Computed values

| Compound | Space group | Theory | Lattice mismatch strain with Fe(001) for the best simple match that retains symmetry [%] |
|---|---|---|---|
| ZrCuSiAs-type LaMnAsO | P4/nmm | r²SCAN+rVV10 | 1.5 |
| MnBiAsO | P4/nmm | r²SCAN+rVV10 | 1.2 |